{"compound": "interface of In0.3125Ga0.6875As0.5Sb0.5 with InxAl1−xAs (x = 0.5625), pseudomorphic on GaP0.3125Sb0.6875(001)", "method": "HSE06 + spin-orbit coupling", "conduction band offset Ec(In0.5625Al0.4375As) − Ec(In0.3125Ga0.6875As0.5Sb0.5) [eV]": 0.084, "valence band offset Ev(In0.3125Ga0.6875As0.5Sb0.5) − Ev(In0.5625Al0.4375As) [eV]": 0.739, "calculated energy gap of In0.3125Ga0.6875As0.5Sb0.5 [eV]": 0.465, "calculated energy gap of In0.5625Al0.4375As [eV]": 1.288}
{"compound": "P in place of Si at the interface of NiSi(010) on Si(001)", "system": "1.69×10¹⁴ per cm²", "method": "HSE", "remark": "an idealized interface; the same calculation in r2SCAN failed its lab check", "interfacial segregation energy (Si bulk reference) [eV]": -0.83, "interface segregation energy with respect to a bulk-like site in NiSi [eV]": -0.66, "transfer energy from bulk Si to bulk NiSi [eV]": -0.17, "change in n-type Schottky barrier height (doped − undoped) [eV]": -0.08}
{"compound": "TaSi2/Si (100) contact, with segregated Be", "method": "r²SCAN", "interface energy E_int [J/m2]": 1.57}
{"compound": "Ta2O5 (100) covered by Cu (001)", "method": "r2SCAN+rVV10", "remark": "this method failed a lab check: a work of adhesion's change between two substrates", "interface separation energy [J/m2]": 0.99, "interfacial work of adhesion (bounded above by 2γ of the metal) [J/m2]": 0.99, "contact angle (CA) [degrees]": 121}